Within PBEsol on rescaled r2SCAN geometries, an extra N atom in amorphous Ta50C25N25 (in one cell, at the highest saddle of the easiest endless path, with nearby atoms C 1.48, Ta 2.06, Ta 2.06, Ta 2.09 Å away, without zero-point energy) (remark: not checked against measurements; a cell of the glass isn't fully settled; the settled glass's own saddles weren't calculated, which makes the barrier unsure; exchange with the host's own atoms wasn't searched, and may be easier; for H in metallic glasses such barriers are mostly above the measured ones; a learned potential made the glass) is found to have a permeability activation energy E_Φ per atom referenced to N2(g) of 1.18 eV.
one bromine atom introduced into the amorphous Ta36Si14N50 structure (averaged over cells, excluding ZPE) was studied in RPBE on rescaled r2SCAN geometries (remark: not checked against measurements; one hop may have a higher saddle; an unconverged hop may be higher; leaves out a cell with no converged saddle; for H in metallic glasses such barriers are mostly above the measured ones; a learned potential made the glass), where its permeability activation energy E_Φ per atom referenced to Br2(g) equals 4.34 eV.
Within PBEsol on rescaled r2SCAN geometries, one hydrogen atom introduced into the amorphous W64B20N16 structure (highest transition state along the easiest infinite diffusion path in a single cell, W neighbor distances 1.74/1.79/1.86 Å, no ZPVE) (remark: not checked against measurements; for H in metallic glasses such barriers are mostly above the measured ones; a learned potential made the glass) is found to have a permeability activation energy E_Φ per atom referenced to H2(g) of 0.92 eV and a diffusivity activation energy (E_a) of 1.14 eV.
one helium atom introduced into the amorphous W2N structure (one supercell, rate-limiting saddle of the lowest-barrier percolating path, W at 1.85 and 2.04 Å and N at 2.27 Å nearby, without ZPE) was studied in r²SCAN (remark: not checked against measurements; for H in metallic glasses such barriers are mostly above the measured ones; a learned potential made the glass), where its permeation activation energy E_perm per helium atom, from the gas phase equals 4.01 eV and its diffusivity activation energy (E_a) equals 2.83 eV.
Within PBEsol on rescaled r2SCAN geometries, an extra Cl atom in amorphous Ru37Ta37N26 (mean over cells, without zero-point energy) (remark: not checked against measurements; an unconverged hop may be higher; leaves out a cell with no converged saddle; for H in metallic glasses such barriers are mostly above the measured ones; a learned potential made the glass) is found to have a permeability activation energy E_Φ per atom referenced to Cl2(g) of 3.40 eV.
one oxygen atom introduced into the amorphous Pd80Si20 structure (averaged over cells, excluding ZPE) was studied in RPBE on rescaled r2SCAN geometries (remark: not checked against measurements; for H in metallic glasses such barriers are mostly above the measured ones; a learned potential made the glass), where its overall activation barrier per atom for permeation from triplet O2 in the gas phase equals 0.92 eV and its diffusivity activation energy (E_a) equals 1.31 eV.
one carbon atom introduced into the amorphous Ti42C17N41 structure (averaged over cells, excluding ZPE) was studied in PBEsol on rescaled r2SCAN geometries (remark: not checked against measurements; an unconverged hop may be higher; the glass itself settled at a saddle, which makes this unsure; one hop may have a higher saddle; exchange with the host's own atoms wasn't searched, and may be easier; for H in metallic glasses such barriers are mostly above the measured ones; a learned potential made the glass), where its solution energy plus diffusion barrier per atom, from diamond equals 3.18 eV.
one boron atom introduced into the amorphous Ti35Al15N50 structure (in one cell, at the highest saddle of the easiest endless path, with nearby atoms N 1.43, N 1.44, Ti 2.23, Ti 2.33, Ti 2.53 Å away, without zero-point energy) was studied in PBEsol on rescaled r2SCAN geometries (remark: not checked against measurements; a cell of the glass isn't fully settled; the settled glass's own saddles weren't calculated, which makes the barrier unsure; for H in metallic glasses such barriers are mostly above the measured ones; a learned potential made the glass), where its permeation activation energy per atom, from α-rhombohedral B equals 1.76 eV.
one carbon atom introduced into the amorphous Ta75Si25 structure (in one cell, at the highest saddle of the easiest endless path, with nearby atoms Ta 2.02, Ta 2.05, Ta 2.11, Ta 2.30, Ta 2.33 Å away, without zero-point energy) was studied in RPBE on rescaled r2SCAN geometries (remark: not checked against measurements; for H in metallic glasses such barriers are mostly above the measured ones; a learned potential made the glass), where its solution energy plus diffusion barrier per atom, from diamond equals 0.56 eV.
an extra He atom in amorphous Ta36Si14N50 (in one cell, at the highest saddle of the easiest endless path, with nearby atoms Ta 1.88, N 1.96, N 1.97, N 1.99, N 2.16, Ta 2.29, Ta 2.41 Å away, without zero-point energy) was studied in RPBE on rescaled r2SCAN geometries (remark: not checked against measurements; a cell of the glass isn't fully settled; the settled glass's own saddles weren't calculated, which makes the barrier unsure; for H in metallic glasses such barriers are mostly above the measured ones; a learned potential made the glass), where its permeation activation energy E_perm per helium atom, from the gas phase equals 3.64 eV and its diffusivity activation energy (E_a) equals 2.88 eV.
an extra N atom in amorphous Ru70Ta30 (mean over cells, without zero-point energy) was studied in PBEsol on rescaled r2SCAN geometries (remark: not checked against measurements; for H in metallic glasses such barriers are mostly above the measured ones; a learned potential made the glass), where its permeability activation energy E_Φ per atom referenced to N2(g) equals 0.26 eV.
one boron atom introduced into the amorphous Ta36Si14N50 structure (in one cell, at the highest saddle of the easiest endless path, with nearby atoms N 1.42, Si 1.94, Si 2.14, Ta 2.51, Ta 2.96 Å away, without zero-point energy) was studied in r²SCAN (remark: not checked against measurements; for H in metallic glasses such barriers are mostly above the measured ones; a learned potential made the glass), where its permeation activation energy per atom, from α-rhombohedral B equals 2.07 eV and its diffusivity activation energy (E_a) equals 2.58 eV.
Within r²SCAN, one boron atom introduced into the amorphous Al60Ti40 structure (in one cell, at the highest saddle of the easiest endless path, with nearby atoms Al 2.01, Ti 2.05, Ti 2.17, Al 2.25, Ti 2.31 Å away, without zero-point energy) (remark: not checked against measurements; a learned potential made the glass) is found to have a permeation activation energy per atom, from α-rhombohedral B of 1.03 eV and a diffusivity activation energy (E_a) of 1.91 eV.
one chlorine atom introduced into the amorphous W36Si14N50 structure (in one cell, at the highest saddle of the easiest endless path, with nearby atoms N 2.33, W 2.34, N 2.48, W 2.77, W 2.88 Å away, without zero-point energy) was studied in r²SCAN (remark: not checked against measurements; a cell of the glass isn't fully settled; the settled glass's own saddles weren't calculated, which makes the barrier unsure; for H in metallic glasses such barriers are mostly above the measured ones; a learned potential made the glass), where its permeability activation energy E_Φ per atom referenced to Cl2(g) equals 3.35 eV and its diffusivity activation energy (E_a) equals 4.48 eV.
Within r²SCAN, an extra H atom in amorphous Ti42C17N41 (in one cell, at the highest saddle of the easiest endless path, with nearby atoms N 1.30, Ti 1.83, Ti 2.10 Å away, without zero-point energy) (remark: not checked against measurements; for H in metallic glasses such barriers are mostly above the measured ones; a learned potential made the glass) is found to have a permeability activation energy E_Φ per atom referenced to H2(g) of 1.13 eV and a diffusivity activation energy (E_a) of 1.54 eV.
Within PBEsol on rescaled r2SCAN geometries, one bromine atom introduced into the amorphous TiSi structure (in one cell, at the highest saddle of the easiest endless path, with nearby atoms Ti 2.40, Ti 2.42, Ti 2.47, Ti 2.68, Ti 3.00 Å away, without zero-point energy) (remark: not checked against measurements; a saddle's energy may be too low, if the glass itself settled; for H in metallic glasses such barriers are mostly above the measured ones; a learned potential made the glass) is found to have a permeability activation energy E_Φ per atom referenced to Br2(g) of 3.56 eV.